Calculated properties

In2Ga2AlAs5 (indium gallium aluminum arsenide) (R3m) | r²SCAN | mass density: 5.113 g cm⁻³ | average nearest-neighbor distance: 2.488 Å | lattice parameter a: 4.133 Å | cell parameter along the c axis: 50.75 Å | mean As-site bond distance (CN = 4): 2.535 Å
BeZnS2 (beryllium zinc sulfide) (I-42d) | r²SCAN | mass density: 3.417 g cm⁻³ | average nearest-neighbor distance: 2.173 Å | lattice parameter a: 5.153 Å | cell parameter along the c axis: 10.14 Å | mean S-site bond distance (CN = 2): 2.123 Å
Ni-Cu-Al compound Ni2CuAl (P4/mmm) | r²SCAN | mass density: 7.697 g cm⁻³ | average nearest-neighbor distance: 2.477 Å | lattice parameter a: 3.673 Å | cell parameter along the c axis: 3.325 Å | mean Ni-site bond distance (CN = 12): 2.517 Å
Mg-Ti-Al compound Mg5TiAl2 (C222) | r²SCAN | mass density: 2.343 g cm⁻³ | average nearest-neighbor distance: 2.967 Å | lattice parameter a: 6.110 Å | b-axis lattice constant: 8.459 Å | cell parameter along the c axis: 6.125 Å | average distance from Ti to its 12 nearest neighbors: 3.015 Å
MgHg2Cd2S5 (magnesium mercury cadmium sulfide) (Imm2) | HSE06 | mass density: 5.367 g cm⁻³ | average nearest-neighbor distance: 2.525 Å | lattice parameter a: 4.147 Å | b-axis lattice constant: 4.149 Å | cell parameter along the c axis: 29.16 Å | mean Cd-site bond distance (CN = 4): 2.547 Å
Zr-Ni-Sn compound Zr4NiSn (I422) | r²SCAN | mass density: 7.236 g cm⁻³ | average nearest-neighbor distance: 2.820 Å | lattice parameter a: 6.907 Å | cell parameter along the c axis: 5.218 Å | mean Sn-site bond distance (CN = 10): 2.862 Å
Zr-Nb-Al-Ga compound Zr2Nb2AlGa (Cmcm) | r²SCAN | mass density: 6.713 g cm⁻³ | average nearest-neighbor distance: 2.794 Å | lattice parameter a: 5.481 Å | b-axis lattice constant: 15.32 Å | cell parameter along the c axis: 5.481 Å | average distance from Ga to its 9 nearest neighbors: 2.828 Å
MgZn5O6 (magnesium zinc oxide) (P31m) | r²SCAN | mass density: 5.216 g cm⁻³ | average nearest-neighbor distance: 1.970 Å | lattice parameter a: 5.623 Å | cell parameter along the c axis: 5.200 Å | average distance from Zn to its 4 nearest neighbors: 1.978 Å | average distance from Mg to its 4 nearest neighbors: 1.962 Å
BaSrS2O8 (R-3) | r²SCAN | mass density: 3.952 g cm⁻³ | average nearest-neighbor distance: 1.689 Å | lattice parameter a: 5.144 Å | cell parameter along the c axis: 22.94 Å | mean S-site bond distance (CN = 4): 1.482 Å
TiRuCN (Pmm2) | r²SCAN | mass density: 7.405 g cm⁻³ | average nearest-neighbor distance: 2.096 Å | lattice parameter a: 2.756 Å | b-axis lattice constant: 2.894 Å | cell parameter along the c axis: 4.920 Å | mean Ru-site bond distance (CN = 6): 2.153 Å
CsMgBr3 (cesium magnesium bromide) (P6_3/mmc) | r²SCAN | mass density: 3.975 g cm⁻³ | average nearest-neighbor distance: 2.903 Å | lattice parameter a: 7.670 Å | cell parameter along the c axis: 6.510 Å | mean Br-site bond distance (CN = 2): 2.670 Å
AuHSe (Aem2) | rVV10 | mass density: 7.299 g cm⁻³ | average nearest-neighbor distance: 1.830 Å | average nearest-neighbor distance for selenium atoms: 1.499 Å